Q: What does ωB97M-V/SMD//B3LYP-D4 give for the second transition state in the aqueous cleavage of the Si-N bond of SiF2-NH in the ring SiF2NH(SiH2NH) (a cluster model of silicon nitride) by OH⁻ (3 further explicit waters, etchant at 1 mol/L, associative path; at this point: Si-N breaks and 2 H transfers)?
A: The Si-N Wiberg bond order (bond to the leaving group) is 0.46, the intrinsic atomic orbital charge on the central Si is 1.89 e and the intrinsic atomic orbital charge on the leaving N is -1.10 e.